First-principles data

formula; space group; theory; remark; result; observed
KO(110) with a BiInO3(100) overlayer; -; r2SCAN+rVV10; -; "ideal work of separation 0.765 J/m^2; minimum interfacial distance 2.13 Å; interfacial dipole shift 2.38 eV"; -
Si(111) with an OsSi(100) overlayer, fit 2; -; r2SCAN+rVV10; -; "ideal work of separation 3.53 J/m^2; minimum interfacial distance 2.41 Å; interfacial dipole shift 0.221 eV"; -
Ba2TiO4(001) with a δ-NbN(100) overlayer; -; r2SCAN+rVV10; -; "minimum interfacial distance 2.18 Å; interfacial dipole shift 1.57 eV"; -
Bi/AlSb(001) interface; -; r2SCAN meta-GGA; -; interface energy per unit area 0.538 J/m^2; -
Ti2O(0001) contact to AgScSe2(0001); -; r2SCAN+rVV10 with HSE06 band edges; this method failed a lab check: a barrier's change between two metals on one substrate; "Schottky barrier to the conduction band 0.195 eV; Schottky barrier to the valence band 1.16 eV"; -
cubic ZnS(100) with a Ta4AlC3(0001) overlayer, fit 2; -; r2SCAN+rVV10; this method failed a lab check: work of separation; ideal work of separation 2.67 J/m^2; -
CuPd(110) deposited on Al2O3(100) (β-gallia type); -; r2SCAN+rVV10; this method failed a lab check: a work of adhesion's change between two substrates; "ideal work of separation 0.790 J/m^2; adhesion work (no more than twice the surface energy of the metal) 0.795 J/m^2; θc 126 degrees"; -
CuGaS2(101) with a Ti(0001) overlayer; -; r2SCAN+rVV10; this method failed a lab check: work of separation; ideal work of separation 3.10 J/m^2; -
GaS(0001) grown on PbTe(100), fit 2; -; r2SCAN+rVV10 with HSE06 band edges; -; "valence band lineup (GaS measured from PbTe) -1.34 eV; conduction band lineup (GaS measured from PbTe) 0.550 eV"; -
NiSi(001) contact to ferroelectric orthorhombic ZrO2(100); -; r2SCAN+rVV10 with HSE06 band edges; this method failed a lab check: a barrier's change between two metals on one substrate; "Schottky barrier to the conduction band 1.15 eV; Schottky barrier to the valence band 4.35 eV"; -
IrO2(110) contact to LiBr(100); -; r2SCAN+rVV10 with HSE06 band edges; this method failed a lab check: a barrier's change between two metals on one substrate; "Schottky barrier to the conduction band 3.97 eV; Schottky barrier to the valence band 2.16 eV"; -
double-layer HgBi2S4; -; r2SCAN+rVV10; -; "W_sep 0.565 J/m^2; tangential stiffness 18.6 GPa/nm; spacing between the closest atomic planes of the two layers 1.98 Å"; -
RbLuSe2(10-14) grown on YTaO4(001); -; r2SCAN+rVV10 with HSE06 band edges; -; "valence band lineup (RbLuSe2 measured from YTaO4) 2.96 eV; conduction band lineup (RbLuSe2 measured from YTaO4) -0.0170 eV"; -
Ir3Pt on amorphous ZrO2; -; r2SCAN with HSE06 band edges; "a learned potential made the glass; doubtful"; Schottky barrier to the valence band 3.02 eV; -
Cs2HgO2(001) grown on InP(100), fit 2; -; r2SCAN+rVV10 with HSE06 band edges; -; "valence band lineup (Cs2HgO2 measured from InP) -1.73 eV; conduction band lineup (Cs2HgO2 measured from InP) 0.300 eV"; -
Ti3AlC; #221; r2SCAN meta-GGA; -; formation enthalpy -0.7 eV atom⁻¹; -
Pm-3m SrTiO3(100) on P4mm BaTiO3(100); -; r2SCAN+rVV10 with HSE06 band edges; -; "valence band lineup (SrTiO3 measured from BaTiO3) -0.000972 eV; conduction band lineup (SrTiO3 measured from BaTiO3) 0.0502 eV"; the interface of SrTiO3 with BaTiO3: valence band offset = 0 eV (in size)
Bi2OS2(001) with a FeSi(100) overlayer; -; r2SCAN+rVV10; -; "ideal work of separation 1.49 J/m^2; minimum interfacial distance 2.10 Å; interfacial dipole shift 0.319 eV"; -
R-3 TiNb3O6(11-20) on C2/c LaNbO4(110), fit 2; -; r2SCAN+rVV10; -; "ideal work of separation 0.723 J/m^2; minimum interfacial distance 2.03 Å; interfacial dipole shift 0.888 eV"; -
Rh(111) deposited on Al2O3(0001) (corundum type); -; r2SCAN+rVV10; this method failed a lab check: a work of adhesion's change between two substrates; "ideal work of separation 1.35 J/m^2; adhesion work (no more than twice the surface energy of the metal) 1.35 J/m^2; θc 120 degrees"; -
SiS2(110) grown on Sr2Ta2O7(010), fit 2; -; r2SCAN+rVV10 with HSE06 band edges; -; "valence band lineup (SiS2 measured from Sr2Ta2O7) 0.325 eV; conduction band lineup (SiS2 measured from Sr2Ta2O7) -0.157 eV"; -
Ir(111) deposited on rock salt-type MgO(001); -; r2SCAN+rVV10; this method failed a lab check: a work of adhesion's change between two substrates; "ideal work of separation 0.870 J/m^2; adhesion work (no more than twice the surface energy of the metal) 0.866 J/m^2; θc 135 degrees"; -
Cd(0001) on C-ended WC(0001) (tungsten carbide structure); -; r2SCAN+rVV10; -; "ideal work of separation 2.06 J/m^2; adhesion work (no more than twice the surface energy of the metal) 0.919 J/m^2; θc 0 degrees; interfacial spacing d 2.00 Å"; -
Pm-3m HfRu(110) on F-43m BAs(110); -; r2SCAN+rVV10; this method failed a lab check: work of separation; ideal work of separation 3.33 J/m^2; -
Ca2ZnN2(001) with a β-W(100) overlayer; -; r2SCAN+rVV10; this method failed a lab check: work of separation; ideal work of separation 2.98 J/m^2; -
β-AlGaO3/β-Al1.25Ga0.75O3 on β-Al0.5Ga1.5O3(001); -; a dielectric-dependent hybrid with spin–orbit coupling; this method failed a lab check: barrier for holes; valence band lineup (β-AlGaO3 measured from β-Al1.25Ga0.75O3) 0.102 eV; -
vertical LaOI/In2Se3-tet heterostructure of monolayers; -; r2SCAN+rVV10; -; "interface binding energy 10.4 meV/Å^2; vdW gap width 3.69 Å; dipole-induced potential step at the interface -0.0558 eV"; -
P21/m ZrTe3(001) on Pnma YScO3(001); -; r2SCAN+rVV10 with HSE06 band edges; this method failed a lab check: a barrier's change between two metals on one substrate; "Schottky barrier to the conduction band 4.76 eV; Schottky barrier to the valence band 1.55 eV"; -
Al0.9375Ga0.0625N/Al0.625Ga0.375N interface, (0001) orientation, at the in-plane lattice constant of GaN; -; HSE06 with spin–orbit coupling; this method failed a lab check: barrier for holes; valence band lineup (Al0.9375Ga0.0625N measured from Al0.625Ga0.375N) -0.141 eV; -
vertical MgCl2/MgPSe3 heterostructure of monolayers; -; r2SCAN+rVV10 with HSE06 band edges; this method failed a lab check: barrier for holes; valence band lineup (MgPSe3 measured from MgCl2) 2.64 eV; -
P4/nmm AgLaOS(001) on I4/mmm Ca4Bi2O(001); -; r2SCAN+rVV10 with HSE06 band edges; -; "valence band lineup (AgLaOS measured from Ca4Bi2O) -2.52 eV; conduction band lineup (AgLaOS measured from Ca4Bi2O) -1.05 eV"; -
WSe2(0001) with a ZnSnP2(101) overlayer; -; r2SCAN+rVV10; -; "ideal work of separation 0.212 J/m^2; minimum interfacial distance 2.95 Å; interfacial dipole shift 0.204 eV"; -